## Cd2PdCa (Pnma), r²SCAN meta-GGA geometry, axes labelled b, a, c from longest to shortest
r²SCAN with spin–orbit coupling + Boltzmann transport with a constant mean free path results
remark: not checked against measurements
three-axis average of the transverse orbital MR at a field-mean free path product of 100 T nm: 6.0 %
three-axis average of the transverse orbital MR at a field-mean free path product of 1000 T nm: 110 %
longitudinal Lorentz-force magnetoresistance Δρ/ρ0 (three-axis mean, B × mean free path = 100 T nm): 1.9 %
longitudinal Lorentz-force magnetoresistance Δρ/ρ0 (three-axis mean, B × mean free path = 1000 T nm): 27 %